DFT results

the (0001) Pt2Te surface in No. 194 (film 4.3 angstroms in thickness) was studied in r²SCAN+SOC, where its electron work function equals 4.92 eV.